Hf2Au3Ga3 (Amm2), -0.8% uniaxial strain along [001] / MACE-MPA-0 (machine-learned potential) / atomic volume 17.5 Å³/atom
In3GaSe3S (P3m1), +1.5% biaxial strain in the (0001) plane, other dimensions held / revPBE+D3(BJ) / computed smallest direct gap 0.316 eV
scandium gallium aluminum oxide Sc2GaAlO6 (P-6m2, no. 187) / MACE-MPA-0 (machine-learned potential) / K0 176 GPa
Na4SrTe2F2 (P4/mmm, no. 123) / PET-MAD-S 1.6+D3(BJ) (machine-learned potential) / atomic volume 29.7 Å³/atom
HfTiSe4 (P-3m1), +1% uniaxial strain along [11-20] / r2SCAN+D3(BJ) / atomic volume 23.6 Å³/atom
mercury scandium sulfide HgSc2S4 (P-42m, no. 111) / HSEsol / computed smallest direct gap 2.521 eV
K2Hg2PSb (P-6m2) / GGA-PBEsol / atomic volume 30.8 Å³/atom
molybdenum rhenium sulfide MoReS4, free-standing 2D crystal, biaxial strain ε∥ = +3% / WC / vacuum work function 4.41 eV
scandium silver carbide ScAg3C (Pm-3m, no. 221) / r²SCAN / density of electronic states g(E) within roughly 0.2 eV on either side of the Fermi level 0.786 states/eV per atom
hafnium molybdenum tungsten nitride HfMo2WN2 (P4mm, no. 99) / PET-OMat-S (machine-learned potential) (remark: without LO-TO splitting) / highest-frequency Γ mode without LO–TO splitting 622 1/cm
Sn3V2O8, sheet / GGA-PBE / unit cell dimension a 6.682 Å / unit cell dimension b 9.939 Å / average nearest-neighbor distance 1.823 Å / thickness between the outermost atoms 4.928 Å / shortest center-to-vertex distance in the O coordination polyhedron 1.712 Å / longest O bond length in the first coordination shell 1.762 Å
WC-type molybdenum monocarbide, +2.25% shear deformation between [1-100] and [11-20] / LDA / density of electronic states g(E) within roughly 0.2 eV on either side of the Fermi level 0.214 states/eV per atom / mean carrier speed at the Fermi energy 5.570 10⁵ m/s
Na2MgSe2 (Ibam), -2.4% uniaxial strain along [001] / LAK / electron effective mass 0.25 m_0
B2 CuZr, +1% equibiaxial strain in (111) / EAM (force field) / E_strained − E_unstrained 2.494 meV/atom / direction-averaged in-plane stress σip (positive for tension) 2.336 GPa
barium zirconium tin oxide Ba2ZrSnO6 (Fm-3m, no. 225) / r2SCAN+SOC / atomic volume 14.5 Å³/atom
Co-Pt-Ni compound Co2PtNi2 (R3m, no. 160), -1.2% equibiaxial strain in (0001) / PET-OMat-S (machine-learned potential) / E_strained − E_unstrained 5.172 meV/atom / direction-averaged in-plane stress σip (positive for tension) -5.883 GPa